Simulation summary

| crystal | symmetry | system | method | remark | result |
|---|---|---|---|---|---|
| BaAlSiH | P3m1, trigonal | - | PET-OMat-S (machine-learned potential) | - | lowest zone-center optical phonon frequency (negative if imaginary) 141.4 cm-1 |
| InB7N8 | Cmm2, orthorhombic | - | GFN1-xTB (tight binding) | doubtful: it relaxed to a cell whose proportions differ from the given one's by over 8% | lowest zone-center optical phonon frequency (negative if imaginary) -345.9 cm-1 |
| ordered Mg0.5Hg0.5S | P-4m2, tetragonal | - | DFT-PBEsol | - | lowest zone-center optical phonon frequency (negative if imaginary) 52.91 cm-1 |
| ordered Mg0.5Zn0.5O | P-4m2, tetragonal | +2.4% isotropic strain within the (100) plane | rigid-ion Morse (force field) | - | lowest zone-center optical phonon frequency (negative if imaginary) 186.7 cm-1 |
| lanthanum cobalt iodide La2Co2I | P-6m2, hexagonal | - | PET-OMat-S (machine-learned potential) | - | lowest zone-center optical phonon frequency (negative if imaginary) 52.55 cm-1 |
| ordered In0.5Ga0.5S | P-6m2, hexagonal | - | PBE+D4 | - | lowest zone-center optical phonon frequency (negative if imaginary) 43.27 cm-1 |
| Co-Cu-Al compound CoCu2Al | R-3m, rhombohedral | - | PET-OMat-S (machine-learned potential) | - | lowest zone-center optical phonon frequency (negative if imaginary) 87.87 cm-1 |
| ordered Hg0.5Mg0.5Se | P3m1, trigonal | - | DFT-PBE | - | lowest zone-center optical phonon frequency (negative if imaginary) 34.55 cm-1 |
| LiPtGa2 | Fm-3m | - | DFT-PBEsol | - | lowest zone-center optical phonon frequency (negative if imaginary) 136.0 cm-1 |
| calcium gallium arsenide CaGa2As2 | R-3m, rhombohedral | [11-20] axis strained uniaxially by +1% | DFT-PBE | - | lowest zone-center optical phonon frequency (negative if imaginary) 69.49 cm-1 |
| ordered Mg0.75Cd0.25O | Pm-3m, cubic | at 3 GPa | DFT-PBEsol | - | lowest zone-center optical phonon frequency (negative if imaginary) 138.4 cm-1; ⟨ε∞⟩ 3.913; long-wavelength refractive index n∞ averaged over polarisation directions 1.978; birefringence (ne − no) 0.000 |
| SnSSe | P6_3mc, hexagonal | - | PET-OMat-S+D3(BJ) (machine-learned potential) | - | lowest zone-center optical phonon frequency (negative if imaginary) 25.37 cm-1 |
| ordered GaAs0.875P0.125 | P3m1, trigonal | -2.4% isotropic strain within the (0001) plane | GFN1-xTB (tight binding) | - | lowest zone-center optical phonon frequency (negative if imaginary) 25.17 cm-1 |
| ordered AlSe0.25S0.75 | Pm, monoclinic | - | DFT-r2SCAN | - | lowest zone-center optical phonon frequency (negative if imaginary) 73.01 cm-1 |
| Cu4ICl3 | P-43m | - | DFT (LDA) | - | lowest zone-center optical phonon frequency (negative if imaginary) 32.65 cm-1 |
| magnesium tin nitride MgSnN2 | P3m1, trigonal | - | DFT (LDA) | - | lowest zone-center optical phonon frequency (negative if imaginary) 123.9 cm-1 |